Calculated properties

1. Nb3ReSe8 (Cm): r²SCAN+D3(BJ) a-axis lattice constant 13.02 Å, lattice constant b 3.401 Å, c-axis lattice parameter 11.78 Å, D_calc 7.064 g/cm^3, average distance from each atom to its closest neighbor 2.556 Å, lattice angle β of the conventional cell 98.71 degrees
2. Ni₃Cu (C2/m, #12), Pd at the Ni position (next to 4 Cu and 8 Ni), 1 in every 27 substituted: DFT-PBEsol a-axis lattice constant 8.207 Å, lattice constant b 2.472 Å, c-axis lattice parameter 4.291 Å, average distance from the impurity site to the 12 nearest atoms 2.516 Å, volumetric strain based on volume per atom 1.285 %
3. Zr₂AuC (P6₃/mmc, #194): DFT-r2SCAN a-axis lattice constant 3.348 Å, c-axis lattice parameter 14.01 Å
4. Zr₃PtNi₂Zn₃ (P31m, #157): DFT-r2SCAN a-axis lattice constant 6.957 Å, c-axis lattice parameter 3.459 Å
5. Pb₂SeTe (Pmm2, #25), S at the Se position, 1 in every 8 substituted: DFT-r2SCAN a-axis lattice constant 4.479 Å, lattice constant b 6.356 Å, c-axis lattice parameter 4.587 Å, average distance from the impurity site to the 6 nearest atoms 3.161 Å, volumetric strain based on volume per atom -0.369 %
6. KBrF₄ (I4/mcm, #140), Cl at the F position, 1 in every 16 substituted: DFT-HSE06 a-axis lattice constant 6.386 Å, c-axis lattice parameter 11.34 Å, ⟨dNN⟩ at the dopant site 2.275 Å, volumetric strain based on volume per atom 5.226 %
7. ZnGeSn₂O₆ (R3, #146): DFT-r2SCAN a-axis lattice constant 5.414 Å, c-axis lattice parameter 14.12 Å
8. K₂VCl₃F (Immm, #71): DFT-HSE06 (remark: not the ground state) a-axis lattice constant 4.159 Å, lattice constant b 5.002 Å, c-axis lattice parameter 16.10 Å, D_calc 2.523 g/cm^3, average distance from each atom to its closest neighbor 2.570 Å, min. internuclear distance 2.080 Å
9. Au₃Ag₄, thin film exposing the (001) face, ca. 12 Å thick: DFT-PBEsol a-axis lattice constant 2.794 Å, lattice constant b 13.77 Å, average distance from each atom to its closest neighbor 2.760 Å, z_max − z_min of the atomic positions 10.89 Å
10. Zr5Pb3 (P63/mcm), Sc substituting for Zr (8-fold site), 1 in 20: DFT-r2SCAN a-axis lattice constant 8.614 Å, c-axis lattice parameter 5.876 Å, average distance from the impurity site to the 8 nearest atoms 3.002 Å, volumetric strain based on volume per atom -0.101 %
11. PbSnSTe (P-1, #2): DFT-PBEsol a-axis lattice constant 4.292 Å, lattice constant b 7.456 Å, c-axis lattice parameter 7.471 Å
12. Nb2Pt3 (C2/m), Ag substituting for Pt (next to 8 Nb and 4 Pt), 1 in 21: DFT-r2SCAN a-axis lattice constant 4.896 Å, lattice constant b 14.32 Å, c-axis lattice parameter 2.805 Å, average distance from the impurity site to the 12 nearest atoms 2.890 Å, volumetric strain based on volume per atom 0.454 %